Computed values

Calculations on Ga2Al2AsSb3 (space group R3m) with r2SCAN yield a volume of 27.6 Å³/atom. Calculations on Fr2AsOCl4F (space group I4mm) with r2SCAN yield a volume of 29.6 Å³/atom. With r2SCAN, we obtain for Rh3PtAl4 (space group Pmmm) (at 3 GPa) a volume of 13.3 Å³/atom. Calculations on In3PAs2 (space group I-4m2) with PBEsol+D3(BJ) yield a volume of 26.4 Å³/atom. Calculations on FePd (space group I4_1/amd) with LDA yield a volume of 12.8 Å³/atom. With PBEsol+D3, we obtain for RbHS (space group P2_1/m) a volume of 24.9 Å³/atom. With CHGNet 0.3.0 (machine-learned potential), we obtain for FeTaF6 (space group Fm-3m) (+1% uniaxial strain along [001]) a volume of 17.2 Å³/atom. With PET-OMAD-S+D3(BJ) (machine-learned potential), we obtain for MgCd7SSe7 (space group P3m1) a volume of 26.6 Å³/atom. With PBEsol, we obtain for Pb2GeSn (space group Pmm2) (at 3 GPa) a volume of 32.5 Å³/atom. Calculations on Sc2C3N6 (space group R-3c) with SevenNet-l3i5 (machine-learned potential) yield a volume of 13.9 Å³/atom. Calculations on Mg2Rh3In (space group Cmmm) (-2.25% uniaxial strain along [100]) with optB88-vdW yield a volume of 15.5 Å³/atom. Calculations on TaW2C2 (space group C2/m) with HISS yield a volume of 11.7 Å³/atom.